- RuAl (space group #221), randomly placed interstitial B atoms, N_defects/N_sites = 11.8/100: GGA-PBEsol shortest B–B distance 3.01 Å, minimum interatomic distance r_min for B-Al pairs 1.93 Å, minimum interatomic distance r_min for B-Ru pairs 2.00 Å, shortest Al–Al distance 2.34 Å, minimum interatomic distance r_min for Al-Ru pairs 2.36 Å, shortest Ru–Ru distance 2.81 Å